| formula | space group | case | functional | remark | result |
|---|---|---|---|---|---|
| Al(C2H5)F adsorbate on D0₂₃-type ZrAl3(110), Al termination | - | - | rev-vdW-DF2 | - | q_Bader(ads) -0.55 e; adsorption-induced work function shift Δφ for a surface area of 1.47 nm² per adsorbate 0.03 eV; top harmonic vibrational frequency of the adsorbed species 2976 cm⁻¹ |
| TS2 of aqueous HF etching of the Al-O bond in Al(OH)2(H2O)-OSi(OH)3, a cluster model of an Al silicate | - | 3 further explicit waters, etchant at 1 mol/L, a path on which the metal first binds the new group; at this point: H transfer | B3LYP-D4/C-PCM | - | absolute value of the imaginary frequency 588 cm⁻¹ |
| sixfold-coordinated site on the α-AlF3 (01-12) surface | - | reaction Al* + 3 F* + 3 HNMe2(g) → Al vacancy + Al(NMe2)3(g) + 3 HF(g) at a top Al atom (originally bonded to 6 F), cell area 1.92 nm² | RPBE//r2SCAN+rVV10 | r2SCAN+rVV10 missed its lab check on which materials etch | energy of the overall reaction per atom removed 6.71 eV |
| alpha-quartz GeO2 | P3121 | Bi on Ge's site, with the pure elements as reservoirs | rev-vdW-DF2 with HSE06 band edges | not converged with the cell's size; not checked against measurements | E_form (E_F at midgap) 3.20 eV; most stable charge state with the Fermi level at midgap 0.00 e |
| substitutional B on the Si site near the Si(001) surface covered with HfO2 | - | 0.0 Å inside the amorphous HfO2 layer from interface 1, the top (001) Si face | HSE | one site in one model; a metastable level; this method missed its lab check | E_t − E_v (0/-1), Si 0.40 eV |
| zinc-blende Si0.5Ge0.5 | - | Au_Si center, ordered-alloy cell, N↑ − N↓ equivalent to 0 μB with defect charge -1 and 1 μB with defect charge -2 | r²SCAN | the spin is unsure; the same atoms are lower as another defect; one charge would lose its carrier to a band; such barriers missed their lab check, and real ones can be far lower | classical barrier to electron trapping by the defect in charge state -1, from configuration-coordinate curves 0.03 eV; Marcus electron-capture barrier, q = -1 0.03 eV; Marcus-theory energy barrier to hole capture, initial charge -2 1.59 eV |
| substrate-free HfO2 film with a thickness of 2 cation layers, cut parallel to the (001) plane of the polar Pca21 crystal | - | polar axis: c, adsorbed H2O: 2 per face, cell area: 26 Å² | HSE06 on r2SCAN+rVV10 geometries | the same calculation in r2SCAN+rVV10 missed its lab check; includes the effect of the field from its faces' net charge; it may have no barrier to the lower form; rough, as the bare film leaves this phase; only metastable | average adsorption energy E_ads per H2O molecule, referenced to the clean slab (negative if favourable) -0.981 eV |
| Sr/Hf co-substituted wurtzite GaN with cation-site fractions of 8.33% Sr and 8.33% Hf | - | σ = 0, monodomain, single SQS configuration, Ga40Sr4Hf4N48 | r²SCAN | the same calculation in r2SCAN+rVV10 missed its lab check | piezo coefficient d33 4.3 pm/V; piezo coefficient d31 -2.0 pm/V; piezo coefficient d15 -3.9 pm/V; film piezoelectric modulus d33,f under substrate clamping, along c 2.90 pm/V |
| monoclinic boron carbide | Cm, No. 8 | Te_C center, at the 2a Wyckoff position with 6 B nearest neighbours, average distance 1.74 Å | r2SCAN with HSE06 band edges | an unsure finite-size correction; the host's gap may be too narrow | ε(2+/0) − E_v 2.17 eV; E_c − ε(2+/0) 1.63 eV |
| reaction AlCpI* → Al(Cp)* + I* on Al/Cu-terminated θ-CuAl2(101) | - | - | harmonic transition-state theory on RPBE//rev-vdW-DF2 | - | decadic logarithm of the forward rate coefficient in s⁻¹ at 200 °C 12.6; decadic logarithm of the forward rate coefficient in s⁻¹ at 300 °C 12.6; decadic logarithm of the forward rate coefficient in s⁻¹ at 400 °C 12.6; log10 of the site-normalized backward rate constant in s⁻¹ at unit coverages, 300 °C 6.7 |
| Mg_Ga substitutional defect near the Al2O3/Al0.25Ga0.75N(0001) interface | - | 3.5 Å deep in Al0.25Ga0.75N, interface 1, Ga-face (0001) Al0.25Ga0.75N/Al2O3 | HISS | one site in one model; the same calculation in HSE06 missed its lab check | thermodynamic charge-state transition energy (0/-1) from the valence band top of Al0.25Ga0.75N 0.96 eV |
| aqueous conversion of [Mg(C2H4NO2)(OH)(H2O)3] (octahedral, singlet, ligand bound by 1 amine N and 1 carboxyl O) to [Mg(C2H4NO2)(OH)(H2O)2] (trigonal bipyramidal, singlet, ligand bound by 1 amine N and 1 carboxyl O) | - | balanced by liquid water; ligand, in any protonation state: glycinate | LC-ωPBE-D3(BJ)/SMD//B3LYP-D4 with no outer waters | not checked against measurements | standard ΔG at 25 °C -4.7 kJ mol⁻¹ |
| BH3 adsorbed on Mo(321) with a precoverage of 3.6 N(CH3)2 nm⁻² | - | A = 1.11 nm² | optB88-vdW//rev-vdW-DF2 | the same calculation in rev-vdW-DF2 missed its lab check on clean surfaces | surface binding energy of the adsorbate, E_b (negative if bound) -2.42 eV; E_ads − E_ads(clean surface), positive if weaker 0.22 eV |
| Si-terminated NbSi2(10-12) slab with Nb substituted at one Si site 0.4 Å below the surface | - | - | rev-vdW-DF2 | - | signed vertical distance of Nb above the clean slab's top atoms -0.05 Å; off-center displacement of Nb 0.52 Å; Nb–Si nearest-neighbour distance 2.58 Å; nearest Nb–Nb distance for the Nb atom 2.68 Å; net Bader charge of Nb 0.44 e; maximal displacement magnitude among host atoms 0.89 Å |
| diamond-cubic Ge | Fd-3m | In on Ge's site next to N on Ge's site, at the measured lattice, charge -1, spin 1/2, about C3v symmetry, nucleus: Ge with 4 Ge at 2.45 to 2.46 Å, 8.27 Å from the atom with the most spin, mean of 6 alike | HSE | the cell is far too small for this state; sensitive to the k-mesh | ∫(ρ↑ − ρ↓) dV over the atom's Voronoi cell 0.009 electrons; net s-electron spin within the atom's projector augmented-wave sphere 0.004 electrons; p-projected spin magnetization within the atom's PAW sphere 0.002 electrons |
| aluminum nitride | P63mc, No. 186 | periodically ordered alloy containing 1 Si_N per 8 N lattice sites, wurtzite-type, uncharged Al8N7Si cell in space group P3m1, [0001] tensile loading with all other stresses relaxed to zero | r²SCAN | - | magnetic moment per 16-atom cell at 0% tensile strain 0.85 μB; magnetic moment per 16-atom cell at 1% tensile strain 0.81 μB; magnetic moment per 16-atom cell at 2.5% tensile strain 0.75 μB; magnetic moment per 16-atom cell at 5% tensile strain 0.69 μB; magnetic moment per 16-atom cell at 7.5% tensile strain 0.65 μB; magnetic moment per 16-atom cell at 8.8% tensile strain 0.63 μB |